Computed values

| Crystal | Functional | Remark | Result |
|---|---|---|---|
| I4_1/amd tin(110)/P6_3mc gallium nitride (10-10) junction | r2SCAN+rVV10 | this method failed a lab check: work of separation | work of separation W_sep 1.42 J/m^2 |
| Cc Ga2Se3(010) on P2/c InTaO4(110) | r2SCAN+rVV10 | - | work of separation W_sep 1.21 J/m^2; shortest nearest-neighbour distance across the interface 1.87 Å; dipole potential step across the interface -0.0760 eV |
| Pnma calcium zirconate (001)/P4_2/mnm tin dioxide (100) junction | r2SCAN+rVV10 | - | work of separation W_sep 2.15 J/m^2; shortest nearest-neighbour distance across the interface 2.04 Å; dipole potential step across the interface -2.52 eV |
| Fm-3m tantalum carbide (100)/Fm-3m strontium oxide (100) junction | r2SCAN+rVV10 | this method failed a lab check: work of separation | work of separation W_sep 0.833 J/m^2 |
| Ia-3 thulium oxide (110)/R-3m RbLaO2(10-11) junction | r2SCAN+rVV10 | - | work of separation W_sep 1.27 J/m^2; shortest nearest-neighbour distance across the interface 2.14 Å; dipole potential step across the interface 1.47 eV |
| P-3m1 calcium iodide (0001)/R-3m Ca2AsI(10-11) junction, lattice match 2 | r2SCAN+rVV10 | - | work of separation W_sep 0.143 J/m^2; shortest nearest-neighbour distance across the interface 3.61 Å; dipole potential step across the interface -0.396 eV |
| P6_3/mmc titanium(10-10)/P4_2/mnm tin dioxide (101) junction | r2SCAN+rVV10 | this method failed a lab check: work of separation | work of separation W_sep 6.44 J/m^2 |
| R-3m boron subphosphide (10-11)/Fd-3m carbon(110) junction | r2SCAN+rVV10 | - | work of separation W_sep 4.01 J/m^2; shortest nearest-neighbour distance across the interface 1.64 Å |
| F-43m copper(I) bromide (110)/F-43m cadmium telluride (110) junction | r2SCAN+rVV10 | - | work of separation W_sep 0.177 J/m^2; shortest nearest-neighbour distance across the interface 2.49 Å; dipole potential step across the interface 0.705 eV |
| P6_3mc cadmium bromide (0001) [4H polytype]/R-3m bismuth selenide (0001) junction | r2SCAN+rVV10 | - | work of separation W_sep 0.237 J/m^2; shortest nearest-neighbour distance across the interface 3.80 Å; dipole potential step across the interface -0.0749 eV |
| Fm-3m Li2Se(110) on F-43m ZnTe(110) | r2SCAN+rVV10 | - | work of separation W_sep 0.842 J/m^2; shortest nearest-neighbour distance across the interface 2.52 Å; dipole potential step across the interface -1.06 eV |
| baddeleyite-type hafnium oxide (001) covered by vanadium(110) | r2SCAN+rVV10 | this method failed a lab check: a work of adhesion's change between two substrates | work of separation W_sep 2.75 J/m^2; adhesion work (no more than twice the surface energy of the metal) 2.75 J/m^2; wetting angle 93.3 degrees |
| Pnma antimony trisulfide (100)/Ia-3 lanthanum oxide (110) junction | r2SCAN+rVV10 | - | work of separation W_sep 0.646 J/m^2; shortest nearest-neighbour distance across the interface 1.99 Å; dipole potential step across the interface 1.71 eV |
| Pnma yttrium scandate (100)/Pnma calcium titanate (001) junction | r2SCAN+rVV10 | - | work of separation W_sep 2.81 J/m^2; shortest nearest-neighbour distance across the interface 1.96 Å; dipole potential step across the interface -0.000152 eV |
| C2/m indium disilicate (110)/R3m germanium telluride (11-20) junction | r2SCAN+rVV10 | - | work of separation W_sep 0.354 J/m^2; shortest nearest-neighbour distance across the interface 1.83 Å; dipole potential step across the interface 0.461 eV |
| Cmcm BaPd(010)/Fm-3m PtIn2(110) junction | r2SCAN+rVV10 | - | work of separation W_sep 1.37 J/m^2; shortest nearest-neighbour distance across the interface 2.90 Å; work function of the film minus that of the substrate -2.37 eV |
| P4_2/mnm titanium dioxide (100)/Pnma lead chloride (100) junction, lattice match 2 | r2SCAN+rVV10 | - | work of separation W_sep 0.394 J/m^2; shortest nearest-neighbour distance across the interface 2.55 Å; dipole potential step across the interface 0.176 eV |
| Fd-3m silicon(100)/R-3m boron suboxide (10-11) junction | r2SCAN+rVV10 | - | work of separation W_sep 3.09 J/m^2; shortest nearest-neighbour distance across the interface 1.78 Å; dipole potential step across the interface -1.00 eV |
| Fm-3m barium oxide (100)/P4/nmm lanthanum fluorosulfide (001) junction | r2SCAN+rVV10 | - | work of separation W_sep 0.590 J/m^2; shortest nearest-neighbour distance across the interface 3.16 Å; dipole potential step across the interface -1.21 eV |
| F-43m zinc telluride (100)/I4/mmm Ba3In2O6(001) junction | r2SCAN+rVV10 | - | work of separation W_sep 0.906 J/m^2; shortest nearest-neighbour distance across the interface 1.93 Å; dipole potential step across the interface 2.05 eV |
| Cmcm nickel monoboride (010)/P4_2/mnm zinc antimonate (100) junction | r2SCAN+rVV10 | this method failed a lab check: work of separation | work of separation W_sep 1.28 J/m^2 |
| P-3m1 dititanium oxide (0001)/Fm-3m magnesium sulfide (100) junction | r2SCAN+rVV10 | this method failed a lab check: work of separation | work of separation W_sep 1.76 J/m^2 |
| Im-3m cesium(110)/Cmcm YGe3(010) junction, lattice match 2 | r2SCAN+rVV10 | - | work of separation W_sep 0.901 J/m^2; shortest nearest-neighbour distance across the interface 3.36 Å; work function of the film minus that of the substrate -2.54 eV |
| F-43m AlP(110) on P63mc ZnO(10-10), fit 2 | r2SCAN+rVV10 | - | work of separation W_sep 2.14 J/m^2; shortest nearest-neighbour distance across the interface 1.82 Å; dipole potential step across the interface 0.437 eV |